First-principles data

A (110) slab of Al2PdMn (space group P4/mmm) (film thickness 8.0 Å) was studied in TM, where its magnetic moment per atom equals 0.71 Bohr magnetons per atom.